Compound, Space group, Case, Theory, Remark, Theoretical band gap [eV], measured
Al4N2PSb, No. 38, -, hybrid DFT (HSE06), -, 0.0, -
delta-WN, P-6m2, +4.5% uniaxial strain along [0001], hybrid DFT (HSE06), -, 0.0, -
HfCuGe, No. 194, -, r2SCAN-L, -, 0.0, -
AgCuIn2S4, No. 5, -, HSEsol, -, 1.2, -
As4Se2S3, C2/c, -2.4% uniaxial strain along [100], DFT (LDA), -, 0.5, -
Ag2CdSnSTe3, No. 9, -, hybrid DFT (HSE06), -, 0.6, -
S, P21/c, -2.4% uniaxial strain along [001], HSE06+D3, "doubtful: the k-points may have missed a band edge, or a crossing of bands", 3.5, unstrained S (Fddd): band gap = 2.65 eV (298 K)
AgHg2GaSe3S, No. 8, -, DFT (PBEsol), -, 0.0, -
Na2ZnSiSe4, No. 121, -, hybrid DFT (HSE06), -, 2.0, -
TiCoNiCu, No. 47, -, hybrid DFT (HSE06), -, 0.0, -
Al4B3As7, Imm2, -, SCAN, -, 1.0, -
HfPtO4, No. 109, -, rev-vdW-DF2, -, 1.0, -
C2Cl4N3P, No. 63, "+1% (001) biaxial strain, out-of-plane dimension fixed", M06-2X, -, 7.6, -
SrTaNO2, No. 46, "-4.5% (001) biaxial strain, out-of-plane dimension fixed", CAM-B3LYP, -, 4.7, "unstrained SrTaNO2 (perovskite, I4/mcm): optical gap = 2.1 eV (powder, from absorption onset wavelength, diffuse reflectance)"
SrIr2B2, No. 70, +3% isotropic strain within the (001) plane, OFR2, -, 0.0, -
HgSe, No. 160, -, hybrid DFT (HSE06), -, 0.0, HgSe (F-43m): band gap = 0.0 eV (zero-gap material)